Computed values

Formula; Space group; Method; Remark; Undoped conductivity over relaxation time (a, 300 K) [×10¹⁸ per Ω m s]; Undoped conductivity over relaxation time (a, 600 K) [×10¹⁸ per Ω m s]; Undoped conductivity over relaxation time (a, 900 K) [×10¹⁸ per Ω m s]
Mo3Te2Se2S2; P3m1, trigonal; r²SCAN + spin-orbit coupling; The undoped crystal's own electrons and holes change the coefficient by 10 μV/K or more up to 10²⁰ per cm³ at 300 K, up to 10²¹ at 600 K and up to 10²¹ at 900 K, and the second set's often at heavier doping and lower temperature too. Those values hang on the overlap, and on giving electrons and holes the same relaxation time. r2SCAN can close a real gap. HSE06 gives these bands no gap; 11; 15; 19